compound & symmetry & case & theory & theoretical largest energy gap near the Fermi level [eV] & theoretical HOMO-LUMO gap [eV] \\
\hline
CuYSrS$_3$ & Cmcm, no. 63 & Va$_{\mathrm{Y}}$[0] center, 36-atom supercell & HSE06 & 2.153 & 0.000 \\
Ge2As2Te5 & P-3m1 & Cd substituting for Ge, 12.5% Cd & TASK & 0.560 & 0.560 \\
rhombohedral ScF$_3$ & R-3c, no. 167 & - & r2SCAN & 7.088 & 7.088 \\
In$_6$PAs$_5$ & R3, no. 146 & - & HSE06 & 0.648 & 0.648 \\